DFT results

diffusion of the interstitial N along the coincidence interface of tetragonal MoSi2(110) with N-terminated wurtzite AlN(000-1), 4:9 heterointerface supercell, azimuthal angle 0.1°, misfit strain of -2.8% and -3.1% accommodated in AlN | RPBE (remark: the same calculation in r2SCAN missed its lab check; an idealized interface) | segregation energy of the defect from the MoSi2 lattice interior (negative = trapped at the boundary): -3.43 eV
diffusion of the pair of substitutional Co and a vacancy on Si sites along the (114)[1-10] symmetric tilt grain boundary in C11b MoSi2 | RPBE (remark: not checked against measurements; may be too low, as the bulk's cell is small) | segregation energy of the defect from the MoSi2 lattice interior (negative = trapped at the boundary): -4.97 eV
diffusion of the Mo self-interstitial along the coincidence interface of tetragonal MoSi2(110) with bcc Ta(110), 3:7 coincidence cell, rotation angle 24.7°, Ta strained by 1.4% and -3.1% | r2SCAN meta-GGA (remark: this method missed its lab check; an idealized interface; metastable, as the host can rebuild around the defect; the defect's lowest form includes an antisite, and might come apart) | segregation energy of the defect from the MoSi2 lattice interior (negative = trapped at the boundary): -3.31 eV